## thermal ALD of Rh on Rh(111) from Rh(acac)3, then H2O2, doses: 10 Pa for 2 s then 100 Pa for 10 s, with 5 s purges, acac: acetylacetonate
a mean-field microkinetic model on r²SCAN+rVV10//rev-vdW-DF2 (worse than guessing on published processes) results
remark: this model missed its lab check; the model has no sink for the precursor's carbon, so any that stays limits growth; the slab's lower magnetic state isn't used; self-limited growth, with solid C favoured
net Rh GPC at 200 °C: 0.32 atoms/nm²